{"formula": "Ni5Al3", "sg": "Cmmm", "case": "off-center Cl on Ni's site, the 4h Ni site, with the a axis shorter than b", "xc": "GGA-PBEsol", "remark": "not checked against measurements", "defect formation energy relative to the lowest-energy Cl site at the Ni-rich limit where a native defect becomes spontaneous [eV]": 0.67, "defect formation energy relative to the lowest-energy Cl site at the Al-rich limit where a native defect becomes spontaneous [eV]": 0.12, "formation energy above that of the most favorable Cl site, for chemical potentials at the middle of their allowed range [eV]": 0.21}
{"formula": "Al2Y", "sg": "Fd-3m", "case": "Cl interstitial defect (Cl_i)", "xc": "RPBE", "remark": "not checked against measurements", "defect formation energy relative to the lowest-energy Cl site at the Al-rich limit where a native defect becomes spontaneous [eV]": 2.41, "defect formation energy relative to the lowest-energy Cl site at the Y-rich limit where a native defect becomes spontaneous [eV]": 1.63, "formation energy above that of the most favorable Cl site, for chemical potentials at the middle of their allowed range [eV]": 1.24}